Q: What does PET-OMat-S (machine-learned potential) give for MnNi<sub>6</sub>Pt (space group Fm-3m) (uniaxial [001] strain of +0.75%)?
A: The volume is 12 Å³/atom.